Q: What does PET-OMat-S (machine-learned potential) give for the (100) face of Co2InSb in P2_1 (4.9 Å thick film) (remark: doubtful)?
A: The surface energy σ is 0.44 J/m^2.

Q: What does BLYP give for the (100) face of LaRu2Si2 in I4/mmm (4.2 Å thick film) (remark: doubtful: it includes the strain energy of another functional's geometry)?
A: The surface energy σ is 1.43 J/m^2.

Q: What does DFT (PBEsol) give for the (001) face of CrB-type molybdenum monoboride (6.1 Å thick film)?
A: The surface energy σ is 3.80 J/m^2.

Q: What does DFT (PBE) give for the (100) face of TiNbO4 in I-4m2 (3.9 Å thick film) (remark: doubtful: it includes the strain energy of another functional's geometry)?
A: The surface energy σ is 0.50 J/m^2.

Q: What does PBE+D3 give for the (010) surface of Al3InP2Sb2 in Cm (10.6 Å film) (remark: doubtful: it includes the strain energy of another functional's geometry)?
A: The surface energy σ is 0.72 J/m^2.

Task: estimate the DFT-LDA result for the (110) surface of CoNiCdGe in P4mm (6.0 Å film) (remark: doubtful: it includes the strain energy of another functional's geometry).
Answer: surface energy σ 1.47 J/m^2

Q: What does DFT (PBE) give for the (001) surface of Mo2Fe in Fmmm (12.9 Å film)?
A: The surface energy σ is 2.94 J/m^2.

Task: estimate the PBE+D3(BJ) result for the (110) face of theta-aluminum oxide in C2/m (11.4 Å thick film) (remark: doubtful: it includes the strain energy of another functional's geometry).
Answer: surface energy σ 2.36 J/m^2
When Al2O3 (phase not stated) is measured, the mean surface energy is 0.905 J/m² (face).

Task: estimate the SevenNet-l3i5 (machine-learned potential) result for the (10-10) face of hexagonal cadmium sulphide (10.7 Å thick film).
Answer: surface energy σ 0.30 J/m^2

Task: estimate the MACE-MPA-0 (machine-learned potential) result for the (11-20) face of Co2PBr in P-6m2 (6.4 Å thick film).
Answer: surface energy σ 0.40 J/m^2

Q: What does DFT (PBE) give for the (10-10) face of ordered PbS0.5Se0.5 in R-3m (4.9 Å thick film) (remark: doubtful: it includes the strain energy of another functional's geometry)?
A: The surface energy σ is 0.26 J/m^2.

Task: estimate the r2SCAN meta-GGA result for the (100) face of ordered Sr0.5Ca0.5TiO3 in I-42m (10.9 Å thick film).
Answer: surface energy σ 1.10 J/m^2